First-principles data

wurtzite GaN with Mg on 8.33% of the cation sites and Si on 8.33% of the cation sites, (0001) film at 0% biaxial strain, one quasi-random Ga40Mg4Si4N48 cell, single domain | r2SCAN+rVV10 (remark: not checked against measurements) | elastic constant C11 353 GPa | elastic constant C12 133 GPa | elastic constant C13 98 GPa | elastic constant C33 381 GPa | elastic constant C44 95 GPa
Mo (space group No. 229), in compression along [110], other stresses relaxed | r2SCAN (remark: not checked against measurements) | ideal compressive strength (first peak of the true stress) 32.0 GPa | engineering compressive strain at the peak stress 12 % | ratio of the ideal strength to the Young's modulus 0.108
bare Cu(111) surface, reaction [C5H4N]* + Ru(EtCp)2 → EtCp* + [C5H4N]Ru(EtCp)* (Ru(EtCp)2 = bis(ethylcyclopentadienyl)ruthenium) at a full inhibitor layer of pyridine (bound by pyridine → C5H4N* + ½ H2; 4.7 per nm²), less one molecule per cell,, 1.48 nm² cell, gas at 10 Pa | transition-state theory on optB88-vdW//r2SCAN+rVV10 (remark: not checked against measurements; from a constrained structure, not a true saddle; the final products' energy is unknown; with estimated vibrations) | log10 of the net rate per site in s⁻¹, ignoring competing reactions (150 °C) -44.4 | log10 of the net rate per site in s⁻¹, ignoring competing reactions (250 °C) -36.0 | log10 of the net rate per site in s⁻¹, ignoring competing reactions (350 °C) -30.3
bare W(110), Cl atom (in Cl2Si; bonded to Si, and to W of the surface) of reacted Si2Cl6 (split into ClSi (on W), Cl2Si (on W) and 3 × Cl (on W)), coverage 0.88 per nm² | RPBE ΔSCF on r2SCAN+rVV10 geometries (remark: its lab check passed, but had no case like this; other products may be lower) | core-level Cl 2p3/2 binding energy (from the Fermi level, calibrated to one measured line) 198.62 eV
hydroxylated m-HfO2(-111) with 2.3 terminal and 2.3 bridging OH groups per nm², band of the antisymmetric deformation of CH3 bonded to Si (6 modes per cell) at the reacting site after the step O-H* + SiMe3(NMe2) → O-SiMe3* + HNMe2, 1.3 nm² cell | r2SCAN+rVV10 (remark: such values missed their lab check in r2SCAN+rVV10; the product may have lower forms) | harmonic wavenumber (intensity-weighted mean) 1444 cm-1 | harmonic wavenumber with D in place of H 1043 cm-1
Cp adsorbed on Al-terminated θ-CuAl2(001) | RPBE//rev-vdW-DF2 (remark: the same calculation in rev-vdW-DF2 missed its lab check) | formation energy (against CH4(g) and H2(g)) 6.26 eV
otherwise Cl-covered Ge(001)-2×1, reaction BH3(g) → BH2* + H* (dissociative adsorption) at the two atoms of one dimer (bare Ge and bare Ge), 2.56 nm² cell | RPBE//r2SCAN+rVV10 (remark: not checked against measurements; other bonds change too) | reaction energy (from the separated reactants to the product) -0.94 eV
gas-phase dissociative electron attachment e⁻ + HfCp2Cl2 → HfCpCl2⁻ + Cp | B2GP-PLYP-D3(BJ)//ωB97X-D3(BJ) (remark: not checked against measurements; a ground state's spin is unsure) | thermochemical threshold energy at 0 K 3.40 eV
amorphous In-Ga oxide (In:Ga = 1:2), In atom (with a share of the trapped electrons; neighbours O at 2.02, 2.12 and 2.19 Å; nearest metal Ga at 2.54 Å; 2.08 Å from the defect) at an O vacancy (charge 0; the missing O was bonded to 1 In and 2 Ga; nearest metals Ga at 1.4 Å, Ga at 2.0 Å, In at 2.1 Å, Ga at 3.4 Å and Ga at 3.4 Å) | r2SCAN ΔSCF (remark: not checked against measurements; a learned potential made the glass) | core-level In 3d binding-energy shift (relative to its element's mean in the defect-free film) -0.30 eV
Ruddlesden-Popper Sr3Ti2O7 with 1 La for Sr and 1 Sc for Ti in 2 formula units, lowest arrangement found, stress-free, space group P1, the ideal Ruddlesden-Popper cell's axes a ≤ b | r2SCAN+rVV10 (remark: not checked against measurements) | lattice constant a 3.931 Å | lattice constant b 3.938 Å | lattice constant c 20.396 Å | volume per formula unit 157.86 Å³ | mean bond angle at the anions that join octahedra 172.7 degrees | largest deviation of a cell angle from 90° 0.2 degrees
gas-phase oxidative addition Ir(EtCp) + H2O → IrH(EtCp)(OH) | transition-state theory with Eckart tunneling on ωB97M-V//ωB97X-D3(BJ) (remark: this method missed its lab check on rates; needs a change of spin, so may be far slower; overstated, as the saddle lies below the reactants; may be far slower at low pressure; strong spin-orbit coupling is left out) | log10 of the rate constant in cm³ molecule⁻¹ s⁻¹ (100 °C, singlet path, high-pressure limit) -9.3 | log10 of the rate constant in cm³ molecule⁻¹ s⁻¹ (200 °C, singlet path, high-pressure limit) -9.4 | log10 of the rate constant in cm³ molecule⁻¹ s⁻¹ (300 °C, singlet path, high-pressure limit) -9.9 | log10 of the rate constant in cm³ molecule⁻¹ s⁻¹ (400 °C, singlet path, high-pressure limit) -10.5
a-Si3N4 with 4.3 NH2/nm² and 4.3 NH/nm², reaction N-H* + SiH3(NSi2H6) → N-SiH3* + disilazane, 1.16 nm² cell | optB88-vdW//r2SCAN+rVV10 (remark: not checked against measurements; its edge-sharing tetrahedra may be unusually reactive; one patch of a glass that a learned potential made; the slab has a lower form) | reaction energy (from the separated reactants to the adsorbed products) -0.88 eV | reaction energy (from the separated reactants to the separated products) -0.28 eV | desorption energy of the gaseous product 0.60 eV
PSG with a 1:8 P:Si atomic ratio (modeled as Si32P4O74), one He atom, at one cell's bottleneck, in a ring of 12 Si, 1 P and 13 O atoms, centred 2.22 Å from the nearest atom of the undisturbed glass, closest contact He to O 2.33 Å | r2SCAN+rVV10 (remark: the glass is a bond-switching model) | length of the hop over the barrier 6.4 Å | largest net move of an atom of the glass in the hop over the barrier 0.1 Å | barrier of that single hop from its shallower side (at coarser settings) 0.25 eV | barrier of that single hop from its deeper side (at coarser settings) 0.25 eV
Rh substituted at the Ta position in non-crystalline Ru37Ta37N26, mean over sites | r2SCAN (remark: not checked against measurements; a learned potential made the glass; only 2 sites gave a value) | substitution energy (against bulk Rh and bulk Ta) 1.70 eV
normal near-interfacial Si-Si bond in a nitrided-SiO2-on-Si structure ((001) orientation), 1.2 Å into the Si from interface 1, total charge 0, reaction: Si-Si + HCl → Si-Cl + H-Si | RPBE (remark: one path at one site in one model; a route with other bond changes is lower; more than one step, with one saddle converged; not checked against measurements) | forward barrier 1.93 eV | reverse barrier 1.46 eV
reaction Pt(MeCp)(CH3)3* → Pt(CH3)3* + (MeCp)* on Pt(111) | harmonic transition-state theory on rev-vdW-DF2 (remark: this method missed its lab check on barriers) | log10 of the forward rate constant in s⁻¹ (200 °C) 8.1 | log10 of the forward rate constant in s⁻¹ (300 °C) 8.9 | log10 of the forward rate constant in s⁻¹ (400 °C) 9.5 | log10 of the backward rate constant in s⁻¹ (300 °C, per site at unit coverages) -10.5 | log10 of the reaction probability per collision from the gas (300 °C) 0.0
Si-N bond breaking in silicon nitride (modeled by the cluster Si(OH)3-NHSiH3) by H2O with assistance from F⁻ in aqueous solution, 3 further explicit waters, etchant at 1 mol/L, direct path with no adduct | ωB97M-V/SMD//B3LYP-D4 (remark: this method missed its lab check; ωB97M-V's Si-N barriers are far below those from measured etch rates) | gas-phase electronic part of the Gibbs energy barrier at 25 °C -22.6 kJ/mol | continuum solvation part of the Gibbs energy barrier at 25 °C 41.8 kJ/mol | zero-point part of the Gibbs energy barrier at 25 °C 2.7 kJ/mol | thermal enthalpy part of the Gibbs energy barrier at 25 °C -0.9 kJ/mol | entropic (-TΔS) part of the Gibbs energy barrier at 25 °C 54.0 kJ/mol
low-density a-InGaZnO4 (ρ = 5.53 g/cm³), In atom (bonded to 5 O; 2.64 Å from the defect) at interstitial H (charge -1; as a hydroxyl; nearest metals Zn at 2.4 Å, In at 2.5 Å, In at 2.5 Å, In at 2.6 Å and Ga at 2.9 Å) | LAK on r2SCAN geometries (remark: such values missed their lab check, which had only other elements; a learned potential made the glass; it may ionize in a larger cell; metals trap two of the electrons, and in HSE06 such forms are almost never as stable as charge +1) | quadrupole coupling C_Q of ¹¹⁵In 338 MHz
bare Ru(0001) surface, reaction Hf(NMe2)4 → C8H23HfN4* + H* (by C-H scission; Hf(NMe2)4 = tetrakis(dimethylamido)hafnium), 1.01 nm² cell, gas at 10 Pa | transition-state theory on optB88-vdW//r2SCAN+rVV10 (remark: r2SCAN+rVV10 missed its lab check on sticking probabilities; crowded by its periodic images) | log10 of the net rate per site in s⁻¹, ignoring competing reactions (150 °C) 4.1 | log10 of the net rate per site in s⁻¹, ignoring competing reactions (250 °C) 4.1 | log10 of the net rate per site in s⁻¹, ignoring competing reactions (350 °C) 4.0 | log10 of the net rate per site in s⁻¹, ignoring competing reactions (450 °C) 4.0
surface reaction Mo(NH2)Cl4(ads) → MoCl4(ads) + NH2(ads) on Mo/N-terminated β-Mo2N(001) | harmonic transition-state theory on optB88-vdW//rev-vdW-DF2 (remark: the same calculation in rev-vdW-DF2 missed its lab check on barriers) | log10 of the forward rate constant in s⁻¹ (200 °C) 4.4 | log10 of the forward rate constant in s⁻¹ (300 °C) 5.9 | log10 of the forward rate constant in s⁻¹ (400 °C) 7.0 | log10 of the backward rate constant in s⁻¹ (300 °C, per site at unit coverages) 2.2
HCN adsorbed on Si-terminated ZrSi2(021) (axes c < a < b) | RPBE//rev-vdW-DF2 (remark: the same calculation in rev-vdW-DF2 missed its lab check) | adsorption energy (negative if bound) -0.95 eV | formation energy (against CH4(g), NH3(g) and H2(g)) 2.25 eV
α-quartz SiO2 (space group P3221), vacancy of Si, net spin 1 μB at charge -3 and 0 μB at charge -4, in a metastable form at charge -4 | r2SCAN (remark: an unsure charge correction; one vibration describes it poorly; such barriers missed their lab check, and real ones can be far lower) | classical capture barrier from the configuration-coordinate curves (electron capture at charge -3) 0.01 eV | Marcus capture barrier (electron capture at charge -3) 0.08 eV
surface decomposition of SiI4* to SiI3* + I* on the Si termination of CoSi2(111) | harmonic transition-state theory on RPBE//rev-vdW-DF2 (remark: the reactant is unbound in this method, so this means little) | log10 of the forward rate constant in s⁻¹ (200 °C) 9.2 | log10 of the forward rate constant in s⁻¹ (300 °C) 9.8 | log10 of the forward rate constant in s⁻¹ (400 °C) 10.3
hydrogen interstitial (H_i) in a-In-Ga-Zn-O with In:Ga:Zn = 2:1:1, 171-atom sample no. 6 | HSE06 (relaxed in HSE06) + transition-state theory with r2SCAN prefactors (remark: a learned potential made the glass; the activation energy is too high, to judge by measurements) | log10 of the defect's diffusivity in cm²/s (charge +1, at 100 °C) -17.7 | log10 of the defect's diffusivity in cm²/s (charge +1, at 200 °C) -14.3 | log10 of the defect's diffusivity in cm²/s (charge +1, at 300 °C) -12.2 | log10 of the defect's diffusivity in cm²/s (charge +1, at 400 °C) -10.7
amorphous In-Ga-Zn oxide (In:Ga:Zn = 5:1:6), Zn atom (neighbours O at 1.90, 1.93 and 1.99 Å; H at 1.72 Å; nearest metal Zn at 3.17 Å; 1.72 Å from the defect) at interstitial H (charge 0; as H on metal; nearest metals Zn at 1.7 Å, Zn at 1.8 Å, Ga at 2.9 Å, In at 3.0 Å and Zn at 3.1 Å) | LAK on r2SCAN geometries (remark: a learned potential made the glass; the structure isn't a minimum in HSE06; this form is never the stable one in HSE06) | net s spin on the atom (in its PAW sphere) -0.007 electrons | net p spin on the atom (in its PAW sphere) 0.014 electrons | net d spin on the atom (in its PAW sphere) 0.048 electrons
polar orthorhombic (Pca21) HfO2 with Y on 6.25% of the cation sites and compensating vacancies on 1.56% of the O sites, (111) film at -2% biaxial strain, one quasi-random Hf30Y2O63 cell | PBEsol (remark: not checked against measurements) | mean static permittivity (at fixed strain) 21.3 | static permittivity normal to the film (at fixed strain) 22.4 | mean optical permittivity 5.08 | static permittivity along the long axis a (at fixed strain) 18.9 | static permittivity along b (at fixed strain) 22.8 | static permittivity along the polar axis c (at fixed strain) 22.3
wurtzite-type CoO(0001) surface with a bridging OH coverage of 5.7 nm⁻² (model of the native oxide of Co), reaction BuSH → SBu* + H* (by S-H scission; BuSH = butanethiol), 1.40 nm² cell, gas at 10 Pa | transition-state theory on optB88-vdW//r2SCAN+rVV10 (remark: r2SCAN+rVV10 missed its lab check on sticking probabilities; a lower path may exist; an unconfirmed saddle; includes a rearrangement of the surface; the product can fall back, so it assumes a further step that takes 1 s; this method nearly closes the oxide's gap; with estimated vibrations) | log10 of the net rate per site in s⁻¹, ignoring competing reactions (150 °C) 3.5 | log10 of the net rate per site in s⁻¹, ignoring competing reactions (250 °C) 1.0 | log10 of the net rate per site in s⁻¹, ignoring competing reactions (350 °C) -1.4 | log10 of the net rate per site in s⁻¹, ignoring competing reactions (450 °C) -3.1
Si(100)-(2×1), with one H on each dimer atom, etch step (*Si)2(*SiH)SiH + MeOH(g) → (*Si)2(*SiH)Si(OCH3) + H2(g) (MeOH replacing H), 1.18 nm² cell | r2SCAN+rVV10 | Si-O distance at the transition state (a bond that the reaction forms) 1.87 Å | H-H distance at the transition state (a bond that the reaction forms) 1.16 Å | O-H distance at the transition state (a bond that the reaction breaks) 1.12 Å | Si-H distance at the transition state (a bond that the reaction breaks) 1.79 Å | lower bound on the transition state's imaginary frequency 1075 cm-1
Re (space group No. 194), Al diffusing by the vacancy mechanism, on Re's site, paired with a vacancy of Re | r2SCAN | Bader charge of Al (at the transition state) 2.01 e | magnetic moment of Al (at the transition state) 0.0 μB | relaxation volume (at the transition state) -3.6 Å³ | shortest Al-Re distance (at the transition state) 2.58 Å
process IrOBr3(g) + e⁻ → IrOBr2(g) + Br⁺(g) + 2e⁻ | B2GP-PLYP-D3(BJ)//ωB97X-D3(BJ) (remark: not checked against measurements) | thermochemical threshold energy at 0 K 13.61 eV
the gas-phase dissociative ionization e⁻ + TiCl3(OH) → TiCl3 + OH⁺ + 2 e⁻ | r2SCAN-D4//ωB97X-D3(BJ) (remark: not checked against measurements) | thermochemical threshold energy at 0 K 17.57 eV
bare (0001) surface of α-Al2O3, surface Al atom (bonded to 3 O, and to C of the adsorbate; 0.7 Å above the adsorbate-free surface's top heavy atom) beside reacted SiMe3(OH) (split into C2H7OSi (on Al and O) and CH3 (on Al)), coverage 0.73 per nm² | r2SCAN ΔSCF on r2SCAN+rVV10 geometries (remark: its lab check passed, but had no case like this; other products may be lower) | core-level Al 2p3/2 binding-energy shift (relative to the substrate's own line) -0.69 eV | initial-state part of the Al 2p3/2 shift (relative to the substrate's own line) -0.95 eV | final-state (screening) part of the Al 2p3/2 shift (relative to the substrate's own line) 0.26 eV